DFT results

## clean (110) surface of InP, surface P atom (bonded to 3 In, and to Si of the adsorbate; 0.3 Å below the adsorbate-free surface's top heavy atom) beside the adsorbed product of the step SiMe3(NMe2) → SiMe3* + NMe2*, coverage 0.68 per nm²
r²SCAN+rVV10 results
remark: the product may have lower forms
shortest P–In bond: 2.53 angstrom
longest P-In bond distance: 2.64 angstrom
P–Si bond length to the adsorbate: 2.27 angstrom